We ran DFT-r2SCAN on B4 AlN with 2.08% As occupancy of the anion site (fully relaxed Al₄₈N₄₇As supercell) (remark: the same calculation in HSE06 missed its lab check) and found that its calculated energy band gap (counting any defect levels) is 3.79 eV.
We ran ωB97M-V/C-PCM//B3LYP-D4 on the aqueous cleavage of the Si-N bond of SiF3-N(SiH3)2 (a cluster model of silicon nitride) by H3PO4 (6 further explicit waters, etchant at 1 mol/L, associative path) (remark: this method missed its lab check) and found that its ΔG_PC relative to isolated reactants (T = 25 °C) is 14.4 kJ/mol.